Q: What does r2SCAN give for monoclinic Er(SeO3)F (space group #14)?
A: The electrons per atom (filled shells, Er 5d) is 1.1, the band centre from the valence band top (filled shells, Er 5d) is -3.65 eV, the electrons per atom (filled shells, Se 4p) is 2.1, the band centre from the valence band top (filled shells, Se 4p) is -4.71 eV, the electrons per atom (filled shells, O 2p) is 4.9 and the band centre from the valence band top (filled shells, O 2p) is -2.61 eV.

Task: estimate the r²SCAN+U result for monoclinic K2CoO2 (space group #14).
Answer: bulk modulus 35 GPa

Q: What does r2SCAN give for Sc3Hf2TaN6 (space group C2/m)?
A: The colour CIELAB (L*) is 90, the colour CIELAB (a*) is -12, the colour CIELAB (b*) is 56 and the colour CIELAB (C*) is 57.

Task: estimate the r²SCAN shifted to the HSE06 gap result for tetragonal RbNdSi(CN2)4 (space group #82) (remark: 4f levels left out).
Answer: onset of direct absorption at 1 per μm 5.55 eV, theoretical onset above band gap 0.09 eV, onset of direct absorption at 10 per μm 5.60 eV, direct absorption at 589 nm 0.00 per μm and efficiency of an ideal solar cell 0.5 μm thick by direct absorption 0.0 %

Q: What does r2SCAN give for Sc3Ni11Ge4 (space group P63/mmc)?
A: The states at the Fermi level per eV per atom of its element (Sc 3d) is 0.62, the states at the Fermi level per eV per atom of its element (Ni 3d) is 0.80, the states at the Fermi level per eV per atom of its element (Ge 4s) is 0.051 and the states at the Fermi level per eV per atom of its element (Ge 4p) is 0.44.

Q: What does r2SCAN give for monoclinic KSbB2O6 (space group #9)?
A: The electrons per atom (filled shells, K 3p) is 6.0, the band centre from the valence band top (filled shells, K 3p) is -10.95 eV, the electrons per atom (filled shells, Sb 5s) is 0.7, the band centre from the valence band top (filled shells, Sb 5s) is -8.71 eV, the electrons per atom (filled shells, Sb 5p) is 1.1 and the band centre from the valence band top (filled shells, Sb 5p) is -5.33 eV.

Q: What does r2SCAN give for tetragonal Y2CuZn7 (space group #115)?
A: The formation energy is -0.33 eV/atom.

Q: What does r²SCAN+rVV10 give for monoclinic Tl2BiPuSe4 (space group #10)?
A: The volume is 29.7 Å³/atom.